Computed values

Task: estimate the r2SCAN+rVV10 on rescaled rev-vdW-DF2 geometries result for subsurface interstitial N under the W(110) surface (the most weakly bound atom of an adsorbed layer of 5.3 N atoms/nm² (3 per cell), with the others left on the surface, most stable site up to 2.15 Å deep) (remark: the same calculation in rev-vdW-DF2 missed its lab check on pure metals).
Answer: ΔE relative to on-surface N 2.03 eV